* Pt2Ag3 in R-3m: AM05 (remark: doubtful: it includes the strain energy of another functional's geometry) formation energy -0.03 eV per atom